Q: What does HSE06 + one-dimensional multiphonon theory give for vanadium on the titanium site in tetragonal SrTiO3 (total magnetic moment 0 μB for q = +1 and 1 μB for q = 0) (remark: the carrier changes its orbital on the way; depends on the cell's size; may include a distortion of the host itself; from an extrapolated curve; such values missed their lab check badly, and real capture can be far faster)?
A: The direct multiphonon-emission cross section for conduction-band electron capture at 300 K, q = +1 is 2.6e-14 cm², the direct multiphonon-emission cross section for conduction-band electron capture at 150 K, q = +1 is 3.9e-14 cm², the direct multiphonon-emission cross section for conduction-band electron capture at 450 K, q = +1 is 2e-14 cm², the direct multiphonon electron capture coefficient at 300 K for the defect in charge state +1 is 3e-07 cm³/s and the activation energy of the electron capture cross-section near 300 K, charge state +1 is -0.02 eV.

Q: What does r2SCAN-D4//ωB97X-D3(BJ) give for the gas-phase silylation reaction InF3 + Si2Cl6 → In(SiCl3)F2 + SiCl3F (remark: not checked against measurements)?
A: The ΔH‡(298 K) relative to separated reactants on the singlet surface is 11.3 kJ mol⁻¹.

Task: estimate the DD-PBE0 on HSE06 geometries result for the Sn_In–V_P complex in InP (charge state +1, total spin 1/2, point group approx. Cs) (remark: this charge is never the stable one).
Answer: total net spin on indium atoms 0.49 electrons, total net spin on phosphorus atoms 0.40 electrons and total net spin on tin atoms 0.11 electrons

Q: What does HSE06//r2SCAN+rVV10 give for a rearranged fluorinated (-111)-oriented monoclinic HfO2 surface with F, after adsorption of 0.8 × 10¹⁴ HF molecules/cm² (1.31 nm² surface cell) (remark: a rebuilt layer, which a real surface needn't reach)?
A: The VBM of the upper half of the slab vs. vacuum is -10.41 eV and the local LUMO energy in the slab's upper half (vacuum level as zero) is -3.73 eV.

Q: What does DFT-r2SCAN give for an O atom (bonded to 1 In and 3 Zn; 3.21 Å from the defect) at an O vacancy (charge 0; the missing O was bonded to 4 Zn; nearest metals Zn at 1.6 Å, Zn at 1.7 Å, Zn at 1.8 Å, Zn at 2.5 Å and In at 3.0 Å) in amorphous In-Zn oxide (In:Zn = 1:5) (remark: such values missed their lab check; a learned potential made the glass; it may ionize in a larger cell)?
A: The C_Q (e²qQ/h) of ¹⁷O is 2.16 MHz and the EFG asymmetry parameter η is 0.10.

Task: estimate the HSE06 (relaxed in HSE06) result for interstitial N2 in amorphous In-Ga-O (In:Ga = 1:1) (mean of void-adjacent sites) (remark: a learned potential made the glass; not checked against measurements; a lower hop is often missed; one hop doesn't show how mobile it is).
Answer: E_mig of the lowest-barrier single jump of N2 at q = 0 2.07 eV

Q: What does rev-vdW-DF2 give for AlH(N(CH3)3) adsorbed on Al/Cu-terminated η2-CuAl(001) (axes b < c < a) (remark: this method missed its lab check)?
A: The ΔE_f [Al(s), CH4(g), NH3(g), H2(g) reference] is 1.30 eV.

Task: estimate the HSE06 on r2SCAN geometries result for an O atom (bonded to 3 Ga at 1.90 to 2.10 Å) in amorphous In-Ga oxide (In:Ga = 1:5) (defect-free, quenched sample 5) (remark: such values missed their lab check; a learned potential made the glass).
Answer: C_Q (e²qQ/h) of ¹⁷O -3.45 MHz

Q: What does DFT-HSE06 give for cation-codoped polar orthorhombic Hf0.5Zr0.5O2 containing Ba (3.12% of cation sites) and W (3.12% of cation sites) (no applied stress, one SQS realization with cell contents Hf15Zr15BaWO64) (remark: not checked against measurements)?
A: The bulk modulus (Voigt–Reuss–Hill average) is 154 GPa and the G_H is 95 GPa.

Task: estimate the HSE06 on r2SCAN geometries result for an O atom (neighbours Ga at 1.89 Å (which has 5 O), Zn at 1.99 Å (5 O), In at 2.07 Å (3 O); 2.92 Å from the defect) at an O vacancy holding one H (charge 0; as H on metal; the missing O was bonded to 1 In and 2 Ga; nearest metals Ga at 1.8 Å, Ga at 2.0 Å, In at 2.5 Å, In at 2.6 Å and Ga at 3.5 Å) in amorphous In-Ga-Zn-O (In:Ga:Zn = 2:3:1) (remark: not checked against measurements; a learned potential made the glass; it may ionize in a larger cell; this form is never the stable one in HSE06).
Answer: ¹⁷O a_iso -70.9 MHz, smallest-magnitude principal value of the ¹⁷O hyperfine tensor -63.1 MHz, principal ¹⁷O HFCC (middle in magnitude) -63.6 MHz and principal ¹⁷O hyperfine coupling constant of largest magnitude -86.0 MHz

Q: What does HSE06 ΔSCF give for an O atom (bonded to 3 Al at 1.71 to 1.88 Å; 5.2 Å into the amorphous Al2O3 from the interface) in a stack of Al2O3 film on the Ga-terminated GaSb(001) substrate (remark: atoms' shifts narrowly missed their lab check; one small model of the interface)?
A: The O 1s XPS peak shift towards higher binding energy from the average position inside the amorphous Al2O3 is -0.64 eV.

Task: estimate the ωB97M-V//ωB97X-D3(BJ) result for the homogeneous gas-phase protolytic reaction between Hf(CH3O)4 and N2H4 producing Hf(NH2NH)(CH3O)3 and CH3OH.
Answer: κ_Eck at 100 °C for the highest-lying TS 1, κ_Eck at 200 °C for the highest-lying TS 1, κ_Eck at 300 °C for the highest-lying TS 1 and κ_Eck at 400 °C for the highest-lying TS 1

Q: What does DFT-HSE06 give for Co_Ta in LiNbO3-type LiTaO3 (remark: a charge may not be stable; a further charge may be stable; this method missed its lab check)?
A: The most positive thermodynamically stable charge state is 4 e.

Q: What does RPBE on r2SCAN geometries give for Ta_Si in TiSi2 in Cmcm (most stable of the symmetry-inequivalent sites) (remark: not checked against measurements)?
A: The solution energy of Ta relative to bulk Ta and bulk Si is 1.13 eV.

Q: What does PBEsol on HSE06 geometries give for Te_O in c-In2O3 (charge +1, spin 1/2, about C1 symmetry, nucleus: In with 5 O at 2.08 to 2.28 Å and 1 Te at 3.06 Å, 3.06 Å from the atom with the most spin) (remark: this charge is never the stable one; the isotropic part lacks core polarization)?
A: The ¹¹⁵In isotropic hyperfine constant is 632 MHz and the axial hyperfine parameter b for indium-115 (with A∥ = a + 2b) is 19.3 MHz.

Task: estimate the rev-vdW-DF2 result for interstitial C in the Mo(111) subsurface (1.9 C atoms/nm², lowest-energy site 2.15–4.3 Å below the surface).
Answer: h_C above the clean-surface top atomic plane -4.25 Å, d_min(C–Mo) 1.96 Å and Bader effective charge of C -1.40 e

Task: estimate the rev-vdW-DF2 result for a MoS2 monolayer on a polar CuBiP2S6 monolayer (2×2-on-1×1 heterostructure, misfit strain in the polar layer, its Cu side in contact, its dipole directed toward MoS2) (remark: not checked against measurements; this method probably binds layers somewhat too strongly).
Answer: interlayer binding energy 18.04 meV Å⁻²

Q: What does rev-vdW-DF2//r2SCAN+rVV10 give for the ligand transfer F* + SiBr(CH3)3 → Br* + SiF(CH3)3, which hands Br to a top La atom (originally bonded to 9 F) on LaF3(0001) (1.33 nm² cell) (remark: not checked against measurements)?
A: The E_ads of the reactant prior to reaction (more negative = stronger binding) is -0.49 eV, the ΔE (separated reactants → separated products) is -0.54 eV and the energy change from the separated reactants to the products as adsorbed, desorption not included is -0.12 eV.

Task: estimate the ωB97X-D3(BJ) result for the transition state of the gas-phase protolysis Mo(CH2CHCH2)Cp(CO)2 + (CH3)3CNH2 → Mo((CH3)3CNH)Cp(CO)2 + CH3CHCH2 (singlet-state reaction).
Answer: bond-breaking Mo···C distance 2.59 Å, Mayer bond order of the scissile molybdenum–carbon bond 0.70, bond-breaking H···N distance 1.41 Å, Mayer bond order of the scissile hydrogen–nitrogen bond 0.30, length of the developing molybdenum–nitrogen bond 2.15 Å and Mayer bond index for the forming Mo-N bond 0.58

Q: What does rev-vdW-DF2 give for a single Si adatom on TiN(111) with 1 ML of F occupying the sites of the next N layer (remark: not checked against measurements; a lower site was missed; the adatom is metastable, as it's lower once it enters or rearranges the surface; functionals disagree on its spin; an idealized termination)?
A: The adatom adsorption energy E_ads (gas-phase atom as zero, negative if bound) is -0.422 eV.

Task: estimate the DFT-PBEsol result for H diffusion along the bcc W Σ3[1-10](112) STGB (remark: the same calculation in r2SCAN missed its lab check).
Answer: E_m(H_i) along [1-10] 0.55 eV and E_m(H_i) along [11-1] 0.60 eV

Task: estimate the G0W0@ωB97X-D3(BJ)//ωB97X-D3(BJ) result for gaseous CuH(dmap) (name: (1-dimethylamino-2-propoxo)hydridocopper) (remark: not checked against measurements).
Answer: binding energy of the occupied level numbered 19 from the HOMO, degenerate sets counted once 13.3 eV, binding energy of the occupied level numbered 20 from the HOMO, degenerate sets counted once 13.5 eV, binding energy of the occupied level numbered 21 from the HOMO, degenerate sets counted once 13.6 eV, binding energy of the occupied level numbered 22 from the HOMO, degenerate sets counted once 14.0 eV, binding energy of the occupied level numbered 23 from the HOMO, degenerate sets counted once 14.4 eV and binding energy of the occupied level numbered 24 from the HOMO, degenerate sets counted once 14.4 eV

Q: What does LAK on r2SCAN geometries give for an O vacancy holding one H (charge 0; as H on metal; the missing O was bonded to 2 Ga and 1 Zn; nearest metals Ga at 2.0 Å, Zn at 2.0 Å, Ga at 2.1 Å, Ga at 3.4 Å and Zn at 3.9 Å) in amorphous In-Ga-Zn-O (In:Ga:Zn = 1:3:2) (remark: not checked against measurements; a learned potential made the glass; this form is never the stable one in HSE06)?
A: The standard deviation σ of the entire In, Ga and H hyperfine pattern in ESR is 163.3 mT, the overall ESR hyperfine broadening from In, Ga and H nuclei (standard deviation σ, single dominant nucleus excluded) is 18.4 mT and the normalized participation ratio of the spin density (~170-atom cell) is 0.019.

Task: estimate the DFT-r2SCAN result for Ru on the Ni site at the Σ3 (111)[1-10] symmetric tilt grain boundary of CsCl-type NiAl (boundary loaded with 7.04 solute atoms per nm²).
Answer: nearest-neighbour Ru–Al spacing (minimum) 2.51 Å, nearest-neighbour Ru–Ni spacing (minimum) 2.79 Å, Bader partial charge on the Ru solute -2.76 e and increase in normal expansion over the pure, solute-free grain boundary 0.12 Å